Computed values

| Compound | System | Method | Result |
|---|---|---|---|
| aqueous [Ag(C2H3O2)2]⁻ | linear, singlet, ligand bound by 2 carboxyl O; ligand, in any protonation state: acetate | ωB97M-V/SMD//B3LYP-D4 with no outer waters | Ag–O(carboxyl) Wiberg bond index 0.23 |
| aqueous [Ag(C2H3O2)(OH)]⁻ | linear, singlet, ligand bound by 1 carboxyl O; ligand, in any protonation state: acetate | ωB97M-V/SMD//B3LYP-D4 with no outer waters | Ag–O(carboxyl) Wiberg bond index 0.23; bond order between silver and coordinated OH⁻ from Wiberg analysis 0.31 |